Simulation summary

When the (110) surface of zinc-blende ZnSe (F-43m) (9.8 Å film) is calculated with HSE06, the calculated bandgap energy is 3.1 eV. Experiment gives bulk ZnSe (zincblende, F-43m) a band gap of 2.7 eV (298 K).

When a RhCo(10-10) slab (R-3m) (6.1 Å thick film) is calculated with r²SCAN, the workfunction is 4.6 eV.